SrNiRuGe₂ [I4̄m2] (ε_biax = -3% in the (001) plane) was studied in MACE-MPA-0 (machine-learned potential), where its atomic volume equals 18.7 Å^3/atom.